## InGaZnO4 (amorphous, quench rate = 270 K/ps), O atom (neighbours Ga at 1.91 Å (which has 4 O), Zn at 1.94 Å (3 O), Zn at 2.02 Å (3 O), Zn at 2.21 Å (6 O); 3.03 Å from the defect) at an O vacancy (charge 0; the missing O was bonded to 1 In, 1 Ga and 2 Zn; nearest metals Ga at 1.5 Å, In at 1.9 Å, Zn at 2.2 Å, Zn at 2.5 Å and In at 3.5 Å)
HSE06 ΔSCF on r2SCAN geometries results
remark: not checked against measurements; a learned potential made the glass
ΔBE(O 1s) relative to the O mean in the defect-free film: 0.53 eV